{"formula": "low-cristobalite SiO2(101) with 4.9 single silanol groups per square nanometre", "case": "reaction O-MoOCl3* + H2S → O-MoOCl2(SH)* + HCl (co-reactant's ligand exchange; following O-H* + MoOCl4 → O-MoOCl3* + HCl; the grafted Mo is bonded to one O of the surface), 1.63 nm² surface cell", "xc": "transition-state theory on ωB97M-V//r2SCAN+rVV10", "remark": "r2SCAN+rVV10 missed its lab check on barriers; the products lie above the transition state", "log₁₀ of the first-order rate constant for reaction from the adsorbed state, in s⁻¹, at 300 °C": 6.8, "log₁₀ of the first-order rate constant for reaction from the adsorbed state, in s⁻¹, at 400 °C": 7.6}
{"formula": "otherwise unpassivated Si(001)-(2×1)", "case": "reaction SiH2* → SiH* + H* (decomposition of an adsorbed fragment; the group's H moves to a surface Si atom that is bonded to its site) bridging neighbouring atoms of two dimers in one row (Si and Si), 2.36 nm² surface cell", "xc": "transition-state theory on r2SCAN+rVV10", "remark": "this method missed its lab check on barriers; the reference surface relaxed to a lower form", "log10 k (k in s⁻¹) at 400 °C": 6.0, "log10 k (k in s⁻¹) at 600 °C": 7.6, "log10 k (k in s⁻¹) at 800 °C": 8.7, "log10 k (k in s⁻¹) at 1000 °C": 9.4}
{"formula": "otherwise unpassivated Ge(001)-(2×1)", "case": "reaction H* + H* → H2(g) (recombinative desorption) at the two atoms of one dimer (Ge-H and Si-H), 2.56 nm² surface cell", "xc": "transition-state theory on RPBE//r2SCAN+rVV10", "remark": "r2SCAN+rVV10 missed its lab check on barriers; a higher saddle may lie on the way; other bonds change too; the surface rearranged as it relaxed", "log10 k (k in s⁻¹) at 300 °C": -1.5, "log10 k (k in s⁻¹) at 400 °C": 0.8, "log10 k (k in s⁻¹) at 500 °C": 2.4}